Q: What does r2SCAN+rVV10 give for diffusion of the Cu vacancy along the coincidence interface of Al-terminated θ-CuAl2(001) with two sheets of graphene (cell matching 3:20, misorientation 15°, strain on graphene 3.5%/-0.4%) (remark: the same calculation in r2SCAN missed its lab check; an idealized interface)?
A: The migration energy along [010] is 0.66 eV, the migration energy along [-100] is 0.66 eV, the lowest-direction migration energy relative to bulk is -0.18 eV and the migration barrier in the easiest direction minus the bulk's, plus the segregation energy is -0.04 eV.